crystal & case & functional & remark & result \\
\hline
Mo at the Σ7 (21-30)[0001] symmetric tilt grain boundary in hcp Ru & one solute atom per 0.61 nm² & r2SCAN & only its sign was checked against measurements; the host has moments that may be an artifact & solute-induced change in the work of separation per solute atom in the Rice-Wang model, lowest-energy site on either fracture surface (negative = embrittling) 0.10 eV; work of separation with solute minus that without, per area (solute at the most stable site of either fracture surface) 0.03 J/m² \\
hydrogen-covered 2×1 silicon (001) surface & band of the bend of H bonded to Ge and Si (the higher in wavenumber of 2 such; one mode per cell) at the reacting site after the step H* + H* → H2(g) (with both atoms from the first of two neighbouring top atoms that aren't dimerised (SiH-H and GeH-H); each site atom also has an outer H), 2.4 nm² cell & rev-vdW-DF2 & the product may have lower forms & ν̃_harm 695 cm⁻¹ \\